compound  space group  theory  mean atomic volume [Å3/atom]
Ga$_6$As$_3$P$_2$Sb  No. 8  GFN1-xTB (tight binding)  25.4